First-principles data

crystal & case & theory & remark & principal ⁶⁹Ga hyperfine value (smallest in size) [MHz] & principal ⁶⁹Ga hyperfine value (middle in size) [MHz] & principal ⁶⁹Ga hyperfine value (largest in size) [MHz] \\
\hline
GaN & interstitial iron atom ($\mathrm{Fe_{i}}$), charge +2, spin 2, about Cs symmetry, nucleus: Ga with 4 N at 1.84 to 2.20 Å and 1 Fe at 2.31 Å, 2.31 Å from the atom with the most spin & HSE06 & the isotropic part lacks core polarization & -26.1 & -27.1 & -28.0 \\